Li2TeBr6 in P-31m, trigonal
functional: HSE06+D3
volume per atom: 28.5 Å3/atom

MnOsSi4 in P4/mmm, tetragonal
functional: MACE-MPA-0 (machine-learned potential)
C44: 103.3 GPa
Poisson's ratio (Hill): 0.264
polycrystalline longitudinal sound velocity: 7.007 km/s
transverse elastic wave velocity in the polycrystal: 3.967 km/s
Debye temperature Θ_D from the average sound velocity: 546.2 K

Hf3Sn in Pm-3m, cubic
functional: r²SCAN
heat of formation: -0.27 eV atom⁻¹

KAgF6 in R-3m, rhombohedral, at 6 GPa
functional: PBEsol
remark: doubtful
ε_s: 5.2